{"formula": "gaseous SiH2(N(CH3)2)(OC(CH3)(O))", "xc": "ωB97X-D3(BJ)", "dipole moment μ [D]": 1.54}